DFT results

Si(100)-(2×1), with one NH2 and one H on each dimer, and every NH2 on the same side of the row, recoil ejection of Si(NH2) from the surface, kick along the outward normal to the group Si(NH2) as a whole, which has 3 Si-Si bonds to the surface and whose Si lies 2.25 Å below the highest atom, 1.18 nm² cell at 0 K / r²SCAN+rVV10 on r²SCAN geometries (remark: the same calculation in r2SCAN missed its lab check on differences between elements' cohesive energies) / E_removal (neutral Si(NH2) to infinite separation, unrelaxed) 6.41 eV
Si0.5Ge0.5(100)-(2×1), with one H on each dimer atom, then modified (H replaced by F: 6.5 per nm²), recoil ejection of SiF3 from the surface, kick along the outward normal to the group SiF3 as a whole, which has 1 Si-Ge bond to the surface and whose Si lies 0.98 Å below the highest atom, 1.22 nm² cell at 0 K / HSE06 on r²SCAN geometries (remark: not checked against measurements) / E_removal (neutral SiF3 to infinite separation, unrelaxed) 2.80 eV
bare W(110), recoil ejection of W from the surface, kick along the outward normal to the W atom, which has 10 W-W bonds to the surface and is outermost, 0.85 nm² cell at 0 K / DFT (r2SCAN) (remark: this method missed its lab check on differences between elements' cohesive energies; the free atom's calculated spin isn't the real one's) / energy to remove a neutral W atom to infinity without relaxation 10.13 eV
α-quartz SiO2(0001) with 9.7 geminal silanols per nm², recoil ejection of OH from the surface, kick along the outward normal to the group OH as a whole, which has 1 O-Si bond to the surface and whose O lies 0.01 Å below the highest atom, 1.44 nm² cell at 0 K / PBEsol on r²SCAN geometries (remark: not checked against measurements) / E_removal (neutral OH to infinite separation, unrelaxed) 6.70 eV
rearranged form of amorphous Si3N4 with NH2 and NH, recoil ejection of H from the surface, kick along the outward normal to the H atom, which has 1 H-N bond to the surface and is outermost, 1.16 nm² cell at 0 K / PBEsol on r²SCAN geometries (remark: not checked against measurements; a learned potential made the glass) / energy to remove a neutral H atom to infinity without relaxation 5.42 eV
bare GaAs(110), recoil ejection of As from the surface, kick along the outward normal to the As atom, which has 3 As-Ga bonds to the surface and is outermost, 1.35 nm² cell at 0 K / PBEsol on r²SCAN geometries (remark: not checked against measurements) / energy to remove a neutral As atom to infinity without relaxation 5.91 eV
initially bare TiN(100), then modified (N replaced by O: 2.8 per nm²), recoil ejection of O from the surface, kick along the outward normal to the O atom, which has 5 O-Ti bonds to the surface and lies 0.14 Å below the highest atom, 0.71 nm² cell at 0 K / DFT (r2SCAN) (remark: not checked against measurements) / energy to remove a neutral O atom to infinity without relaxation 8.09 eV
bare (111) face of Au, recoil ejection of Au from the surface, kick along the outward normal to the Au atom, which has 9 Au-Au bonds to the surface and is outermost, 0.87 nm² cell at 0 K / RPBE on r²SCAN geometries (remark: the same calculation in r2SCAN missed its lab check on differences between elements' cohesive energies) / energy to remove a neutral Au atom to infinity without relaxation 2.88 eV
clean Cu(110) + 8.4 Cl/nm², recoil ejection of Cl from the surface, kick along the outward normal to the Cl atom, which has 2 Cl-Cu bonds to the surface and is outermost, 0.72 nm² cell at 0 K / RPBE on r²SCAN geometries (remark: the same calculation in r2SCAN missed its lab check on differences between elements' cohesive energies) / energy to remove a neutral Cl atom to infinity without relaxation 2.86 eV
Ge(100)-(2×1), with one SH and one H on each dimer, and every SH on the same side of the row, recoil ejection of SH from the surface, kick along the outward normal to the group SH as a whole, which has 1 S-Ge bond to the surface and whose S lies 0.23 Å below the highest atom, 1.28 nm² cell at 0 K / HSE06 on r²SCAN geometries (remark: the same calculation in r2SCAN missed its lab check on differences between elements' cohesive energies) / E_removal (neutral SH to infinite separation, unrelaxed) 3.00 eV
rearranged form of amorphous InGaZnO4 with OH, recoil ejection of OH from the surface, kick along the outward normal to the group OH as a whole, which has 1 O-Ga bond to the surface and whose O lies 1.33 Å below the highest atom, 1.16 nm² cell at 0 K / RPBE on r²SCAN geometries (remark: not checked against measurements; a learned potential made the glass) / E_removal (neutral OH to infinite separation, unrelaxed) 4.21 eV